HSE06 predicts that Li4Al3GaSe8 in I-4m2 has a formation enthalpy of -1.17 eV/atom.

PBEsol predicts that tetragonal Co₂TlSe₂ (1 0 1) in I4/mmm, #139 (10.9 Å thick film) has a magnetic moment per atom of 0.00 μ_B/atom.

PBEsol predicts that the (110) surface of CdZnS2 in Pmn21 (6.8 Å film) has an E_vac − E_VBM of 5.96 eV.

r²SCAN+rVV10 gives the (11-20) surface of 2H-BaNiO3 in P63/mmc (5.6 Å film) an electron affinity χ of 3.29 eV.

PET-MAD-S 1.6 (machine-learned potential) gives the (10-10) surface of SrPt2Ge in P63/mmc (7.5 Å film) an E_surf of 1.33 J m⁻².

r²SCAN-L gives a neutral Pd antisite on the Ru site in orthorhombic Nb₂RuPd₅ in Pbam, #55 (calculated in a cell of 32 atoms) a near-Fermi-level density of states (DOS, window half-width ≈ 0.4 eV) of 0.867 states/eV per atom.

rSCAN gives hexagonal NbRuSi in P6̄2m, #189 a near-Fermi-level density of states (DOS, window half-width ≈ 0.4 eV) of 0.647 states/eV per atom.

rVV10 predicts that a sheet of SnGeSe2 in P21/m (1 layer) has an E_vac − E_VBM of 4.68 eV.

PBEsol predicts that Au2AgCuIn in R3m has a volume of 16.9 Å³ per atom.

r2SCAN gives cubic PbF₃ (0 0 1) in Fm3̄m, #225 (13.5 Å thick film) an E_surf of 0.18 J m⁻².

HSE06 gives monoclinic YBiO₄ (0 0 1) in P2/c, #13 (8.2 Å thick film) an E_vac − E_VBM of 8.35 eV.

LDA gives a neutral Al vacancy in Al2SSe2 in I41md (30-atom cell, from the pure elements) a formation energy E_f of 3.61 eV.

PET-OMat-S (machine-learned potential) gives an Ir-for-Ru substitution in rhombohedral Sc₄RuZnGa₂ in R3̄m, #166 (site fraction 1/4) a substitutional energy of -0.82 eV.

rVV10 gives a two-dimensional structure of monoclinic AsP in C2/m, #12 (1-layer) an E_vac − E_VBM of 5.86 eV.

HSE06+D3(BJ) predicts that a two-dimensional structure of monoclinic TaMoSe₄ in Cm, #8 (1-layer) has a calculated minimum direct energy gap of 0.597 eV.

LAK gives a neutral Y vacancy (site 1 of 2) in monoclinic Y₂Sc₃InN₆ in Pm, #6 (relative to the pure elements, supercell of 24 atoms) (remark: doubtful: it includes the strain energy of another functional's geometry) a formation energy E_f of 9.01 eV.